First-principles data

r2SCAN shifted to the HSE06 gap run on sodium platinum fluoride Na2PtF6 (P42/mnm) finished: long-wavelength refractive index = 1.53, high-frequency relative permittivity = 2.33, refractive index at 589 nm = 1.54, zero-frequency electronic birefringence Δn(0) = 0.035, Δn at 589 nm = 0.038, Abbe no. = 49 [experiment: Na2PtF6 (P321): refractive index 1.469 (single crystal, middle principal value)]